DFT results

formula & theory & result \\
\hline
C_Si at the a-Ti0.62(Si,Ge)0.38/Si0.5Ge0.5 contact (sample 1, plane 4, site 1, neighbours: 2 Ge, 2 Si) & r2SCAN (VASP, relaxed, k points: 4) & E_seg (bulk → site) -0.01 eV; ΦBn shift -0.007 eV; excess volume introduced by the dopant -15.9 Å^3 \\
Cu Σ7(123) GB with O substituted at the loose site and a vacancy at the tight site & r2SCAN (our DFT code, on a learned potential's structure) & specific grain boundary resistance 0.738 fΩ m² \\